{"formula": "unsupported 12-cation-layer (001) slab cleaved from ferroelectric o-HfO2 (Pca21)", "case": "polar axis c, with 1 × (OH⁻ added on the positive face and H⁺ added on the negative face) per 26 Å² cell", "xc": "LDA on r2SCAN+rVV10 geometries", "remark": "not checked against measurements; rough, as the bare film leaves this phase", "ΔE per surface charge pair added by H2O uptake, vs. the bare slab (negative if favorable) [eV]": -2.255}